First-principles data

Calculations on AlB2-type ZrB2 [P6/mmm, no. 191] (cell and coordinates from the r²SCAN meta-GGA) with GGA-PBEsol yield a product ρλ of resistivity and mean free path (constant mean free path, along a) of 22.5 ×10⁻¹⁶ Ω m², a product ρλ of resistivity and mean free path (constant mean free path, along c) of 25.1 ×10⁻¹⁶ Ω m² and a product ρλ of resistivity and mean free path (constant mean free path, from the conductivity's mean over directions) of 23.3 ×10⁻¹⁶ Ω m².
Calculations on Pd5Cu5B2 [F-43m, no. 216] (cell and coordinates from the r²SCAN meta-GGA) with LAK yield a product ρλ of resistivity and mean free path (constant mean free path) of 23.0 ×10⁻¹⁶ Ω m².